First-principles data

LiAgTa2O6 (R3) by DFT (LDA) => E_f -2.66 eV/atom
Mo₂NiPtTi₈ (I4/mmm), +1.5% (100) biaxial strain, out-of-plane dimension fixed by PET-OMAD-S (machine-learned potential) (remark: without LO-TO splitting) => highest-frequency Γ mode without LO–TO splitting 267 cm-1
Y2PdAg (P4/mmm), -2% biaxial strain in the (110) plane by hybrid DFT (HSE06) => mean atomic volume 22.4 Å^3/atom
tetragonal AgInSe₂ by DFT (r2SCAN) => minimum optical phonon frequency ω_min at the Γ point (imaginary modes negative) 24.16 cm-1, lattice thermal conductivity κ_L along c at 300 K 0.955 W m-1 K-1 [observed: thermal conductivity 3 W/(m K) (chalcopyrite, 300 K)]
ordered Sn₀.₂₅Ge₀.₃₇₅Si₀.₃₇₅ (Pm) by HSE12s+SOC => mean atomic volume 24.3 Å^3/atom
GaS₃ScTeZn (P1) by HISS => calculated band-gap energy 3.21 eV
In3GaSbAs3 (R3m) by hybrid DFT (HSE06) => mean atomic volume 28.6 Å^3/atom
B₂NP (P4̄m2) by HSE03 => calculated band-gap energy 1.15 eV
V3W2 (R-3m) by hybrid DFT (HSE06) => minimum optical phonon frequency ω_min at the Γ point (imaginary modes negative) 153.3 cm-1
CdBeSeTe (Pmm2) by DFT (r2SCAN) => minimum optical phonon frequency ω_min at the Γ point (imaginary modes negative) 67.16 cm-1, mean κ_lat (T = 300 K) 8.562 W m-1 K-1, Tr(κ_L)/3 at 300 K with zero isotopic mass variance 8.838 W m-1 K-1
NbO (Pm-3m), +3% biaxial strain in the (110) plane by DFT (r2SCAN) => N(E) within ~0.2 eV of E_F 0.376 states/eV per atom, ΔE vs. the undeformed cell 32.65 meV per atom, mean in-plane stress σ_∥ (positive = tensile) 13.37 GPa
Pb₃PtSeTe₃ (R3m) by SevenNet-l3i5 (machine-learned potential) (remark: doubtful: it relaxed to a cell whose proportions differ from the given one's by over 8%; without LO-TO splitting) => highest-frequency Γ mode without LO–TO splitting 140 cm-1